DFT-PBE predicts that Au2CuIn (P4/mmm) (+2% biaxial strain in the (001) plane) has a volume of 18 Å³ per atom.

DFT-PBEsol gives CaCl2-type Br2Ca a lowest optical phonon at the zone centre (negative if imaginary) of 36.24 cm⁻¹, a mean electronic relative permittivity of 3.316 and a long-wavelength refractive index (mean over directions) of 1.821.